Computed values

Rh in Fm3̄m, randomly placed Zn atoms on Rh sites, concentration of 2.9 per 100 host sites, no thermal vibrations, isotropic average by LDA + Kubo-Greenwood on PBEsol geometries → residual (zero-temperature) resistivity 9.1 micro-ohm cm, ρ_res/c (c = defect concentration) 3.2 μΩ cm per % of sites
one chlorine atom adsorbed on a 1T-phase SnS₂ monolayer by PBEsol (remark: not checked against measurements) → adatom binding energy relative to the free atom (negative = bound) -1.044 eV
HfZrO₄ in Pc, Al incorporated on the Zr sublattice neighboring Y incorporated on the Hf sublattice, polar orthorhombic phase, Hf and Zr in alternate (001) planes, charge -1, spin 1/2, about C1 symmetry, nucleus: Zr with 7 O at 2.03 to 2.31 Å, 4.67 Å from the atom with the most spin by HSE06 (remark: this charge is never the stable one; the isotropic part lacks core polarization) → ⁹¹Zr dipolar hyperfine term T (A∥ = a_iso + 2T) -0.79 MHz
bare (112̄0) face of 4H-SiC, surface C atom (bonded to 3 Si, and to B of the adsorbate; 0.1 Å above the adsorbate-free surface's top heavy atom) beside reacted BCl3 (split into BCl2 (on C and Si) and Cl (on Si)), θ = 0.93 nm⁻² by HSE06 ΔSCF on r2SCAN+rVV10 geometries (remark: its lab check passed, but had no case like this; other products may be lower) → BE(C 1s) relative to E_vac of the surface prior to adsorption (single-line experimental calibration) 288.95 eV, XPS chemical shift of C 1s from the substrate component 1.06 eV
bare C54-TiSi2(001), surface Ti atom (bonded to 8 Si, and to Cl and P of the adsorbate; 0.1 Å above the adsorbate-free surface's top heavy atom) beside reacted PCl3 (split into P (on Si and Ti) and 3 × Cl (on Ti)), coverage 0.64 per nm² by r2SCAN ΔSCF on r2SCAN+rVV10 geometries (remark: its lab check passed, but had no case like this; the thin slab distorts; the surface is metastable, as it has a lower form; other products may be lower) → XPS chemical shift of Ti 2p3/2 from the substrate component 0.97 eV, Ti 2p3/2 CLS in the initial-state approximation, relative to the substrate peak 1.33 eV, Ti 2p3/2 core-level shift from the substrate line (final-state part only) -0.36 eV
1L WSe₂ covered by amorphous HfO₂, O atom (bonded to 1 H at 0.96 Å and 2 Hf at 2.07 to 2.19 Å; 2.6 Å from the defect's centre; 1.6 Å into the amorphous HfO2 from the interface) at interstitial H (charge -1; 1.2 Å into the amorphous HfO2 from the interface) in a stack by PBEsol ΔSCF on HSE06+D3(BJ) geometries (remark: atoms' shifts narrowly missed their lab check; one small model of the interface) → change in the same atom's O 1s binding energy on introducing the defect -0.48 eV, initial-state contribution to the O 1s core-level shift relative to the same atom without the defect -0.57 eV, O 1s chemical shift due to final-state effects, relative to the same atom in the defect-free system 0.09 eV
monoclinic Ga₂O₃, C incorporated on the O sublattice neighboring Si incorporated on the Ga sublattice, charge 0, at a 3-fold site of O and a 4-fold site of Ga, C1 symmetry, local vibrational mode: the 3rd highest of 4 by r2SCAN (remark: may lie within the host's longitudinal optical band) → kinetic energy distribution (KED) fraction for the C atom in the defect 0.80, modal KE fraction (O neighbour, 1.67 Å from defect Si) 0.08, fraction of the mode's kinetic energy on a Ga atom 1.89 Å from the defect's C atom 0.04
aqueous-phase reaction of HF plus H₃O⁺ with the yttrium silicate model cluster Y(OH)₂(H₂O)–OSi(OH)₃ that breaks the Y–O bond, 1 M pre-complexed etchant, +3 explicit H2O, new metal-ligand bond forms first by LC-ωPBE-D3(BJ)/SMD//B3LYP-D4 (remark: this method missed its lab check; includes the metal's uptake of water; the metal may hold too few waters; forms with a further bridge, which can be much lower, were left out) → reactant-complex free energy at 25 °C, referenced to the free reactants -158.2 kJ/mol, G(intermediate) − G(separated reactants) at 25 °C (bond intact, new non-aqua ligand on the metal) -169.7 kJ/mol, ΔG of TS2 vs. separated reactants (Y–O cleavage, 25 °C) -127.5 kJ/mol, ΔG of the product complex vs. separated reactants (25 °C) -145.1 kJ/mol